Calculated properties

Task: estimate the optB88-vdW//rev-vdW-DF2 result for CHNH$_{2}$(ads) → CHNH(ads) + H(ads) on Al$_{3}$Sc(111) with mixed Al/Sc termination (remark: the same calculation in rev-vdW-DF2 missed its lab check).
Answer: barrier height from the adsorbed reactant to the transition state 1.20 eV

Task: estimate the r2SCAN+rVV10//rev-vdW-DF2 result for cleavage of hydrogen from surface-bound CH$_{3}$OH, with CH$_{3}$O and H both staying adsorbed, on CoSi$_{2}$(111) terminated by silicon (remark: the same calculation in rev-vdW-DF2 missed its lab check).
Answer: barrier height from the adsorbed reactant to the transition state 0.34 eV and E$_{a}$,app (from the gas-phase reactant) -0.36 eV

Task: estimate the optB88-vdW//rev-vdW-DF2 result for the reaction Mo((CH3)3CN)(N(CH3)2)* → Mo(N(CH3)2)* + (CH3)3CN* on Si-terminated hexagonal MoSi2(10-11) (remark: the same calculation in rev-vdW-DF2 missed its lab check; the saddle has no imaginary mode on a rigid slab).
Answer: barrier height from the adsorbed reactant to the transition state 0.20 eV

Q: What does RPBE//rev-vdW-DF2 give for the reaction TiCpNCl* → TiCpN* + Cl* on N/Ti-terminated TiN(100)?
A: The barrier height from the adsorbed reactant to the transition state is 1.07 eV.